{"compound": "Ba2CaSe3 (barium calcium selenide)", "space_group": "P-3m1", "method": "DFT (LDA)", "lowest optical phonon frequency at Γ (imaginary shown as negative) [1/cm]": 66.57}
{"compound": "PbSiTeO6", "space_group": "P312", "system": "at the lattice parameters of PbGeTeO6", "method": "MGGAC", "calculated minimum direct band gap [eV]": 2.922}
{"compound": "ordered In0.25Ga0.75As", "space_group": "Pmm2", "system": "+1% biaxial (010) strain at constant perpendicular cell length", "method": "AM05", "calculated band gap [eV]": 0.00, "experiment": "In0.25Ga0.75As (alloy, F-43m): band gap = 1.18 eV (film, strained on GaAs, optical measurement)"}
{"compound": "Sc3HfN4 (scandium hafnium nitride)", "space_group": "Cmmm", "method": "DFT-HSE06", "lowest optical phonon frequency at Γ (imaginary shown as negative) [1/cm]": 166.5}
{"compound": "LiIrSe2", "space_group": "P-3m1", "method": "DFT-PBEsol", "remark": "without LO-TO splitting", "highest phonon wavenumber at q = 0 (without LO–TO splitting) [1/cm]": 321}
{"compound": "VNb3", "space_group": "P4/mmm", "method": "BLYP", "volume per atom [Å³ per atom]": 17.7}
{"compound": "Zr4GeC2S", "space_group": "P-6m2", "method": "DFT-r2SCAN", "calculated band gap [eV]": 0.00}
{"compound": "BaLaZr2O5 (barium lanthanum zirconium oxide)", "space_group": "P4/mmm", "system": "at the lattice parameters of BaLaTi2O5", "method": "DFT-HSE06", "DOS near EF (about ±0.2 eV) [states/eV per atom]": 0.105}
{"compound": "Ta2GaC MAX phase", "space_group": "P63/mmc", "system": "+2.4% uniaxial strain along [1-100], other dimensions held", "method": "DFT-r2SCAN", "lowest optical phonon frequency at Γ (imaginary shown as negative) [1/cm]": 61.30}
{"compound": "ordered Mg0.4Zn0.6S0.8Se0.2", "space_group": "Imm2", "method": "DFT-PBEsol", "volume per atom [Å³ per atom]": 21.1}
{"compound": "AlPS2Se2", "space_group": "C2", "method": "PET-OMat-S+D3(BJ) (machine-learned potential)", "G_Hill [GPa]": 16.17, "aggregate Young's modulus Y (VRH) [GPa]": 41.40, "VRH Poisson's ratio": 0.280, "polycrystalline longitudinal sound velocity [km/s]": 3.992, "vt (polycrystal) [km/s]": 2.206, "elastic-constant Debye temperature TD [K]": 256.1}
{"compound": "BaCa4O5", "space_group": "C2/m", "method": "DFT-r2SCAN", "average high-frequency dielectric constant": 3.650, "mean long-wavelength refractive index": 1.911}
{"compound": "Cd3AsBr3", "space_group": "Pm", "method": "DFT-r2SCAN", "density [g/cm^3]": 4.499, "mean NN distance [Å]": 2.625, "lattice parameter a [Å]": 7.209, "b-axis lattice constant [Å]": 4.505, "unit-cell parameter c [Å]": 7.424, "mean distance between the cadmium site and the 4 closest atoms [Å]": 2.689}
{"compound": "Pb2CdSnTe4", "space_group": "R3m", "system": "+2% uniaxial strain along [0001]", "method": "DFT-HSE06", "volume per atom [Å³ per atom]": 32.7}
{"compound": "Lu2S (lutetium sulfide)", "space_group": "P4/nmm", "method": "LAK", "volume per atom [Å³ per atom]": 23.6}
{"compound": "orthorhombic CsSnBr3", "space_group": "Pnma", "method": "DFT-HSE06", "density [g/cm^3]": 4.238, "mean NN distance [Å]": 3.047, "lattice parameter a [Å]": 9.857, "b-axis lattice constant [Å]": 4.564, "unit-cell parameter c [Å]": 17.11, "mean distance between the tin site and the 6 closest atoms [Å]": 3.060}
{"compound": "Mg6GeO8", "space_group": "Fm-3m", "method": "TASK", "me* [m_0]": 0.45}
{"compound": "intermetallic Ta4CuNi2", "space_group": "Cmmm", "method": "DFT-HSE06", "lowest optical phonon frequency at Γ (imaginary shown as negative) [1/cm]": 88.21}
{"compound": "Ba2GaVO6 (barium gallium vanadium oxide)", "space_group": "Fm-3m", "method": "PET-MAD-S 1.6 (machine-learned potential)", "remark": "without LO-TO splitting", "highest phonon wavenumber at q = 0 (without LO–TO splitting) [1/cm]": 716}
{"compound": "ZrTi3C2", "space_group": "Pm", "method": "DFT-r2SCAN", "mean distance between the zirconium site and the 3 closest atoms [Å]": 2.286}
{"compound": "intermetallic TiMoWAl", "space_group": "P4mm", "method": "PET-OMat-S (machine-learned potential)", "bulk modulus B0 [GPa]": 173}
{"compound": "Mg2Si", "space_group": "Fm-3m", "system": "-1% biaxial strain in the (111) plane", "method": "DFT-r2SCAN", "lattice parameter a [Å]": 6.294, "density [g/cm^3]": 2.043, "mean NN distance [Å]": 2.718, "smallest first-neighbour distance of silicon [Å]": 2.718, "maximum first-shell Si–neighbour separation r_max [Å]": 2.747, "strain perpendicular to the (111) plane [%]": 0.399, "experiment": "unstrained Mg2Si (CaF2 type, Fm-3m): a = 6.351 Å (300 K); unstrained Mg2Si (cubic, Fm-3m): density = 1.94 g/cm³ (298 K)"}
{"compound": "intermetallic BaMgAg2", "space_group": "R-3m", "method": "HSE03", "volume per atom [Å³ per atom]": 29.3}
{"compound": "SrCa2In2As4", "space_group": "C2/m", "method": "DFT-r2SCAN", "volume per atom [Å³ per atom]": 29.2}